DFT results

With r2SCAN+rVV10, we obtain for initially bare GaAs(110), after adsorbing 22.2 F per nm² (1.35 nm² cell) (remark: a rebuilt layer, which a real surface needn't reach; from a provisional projection) a pre-modification mean ICOHP of the back bonds to As that survive, at surface Ga that becomes bonded to 5 added F of -5.25 eV and an average Ga-As back-bond ICOHP after surface modification (unbroken bonds, surface Ga with 5 added F) of -4.37 eV.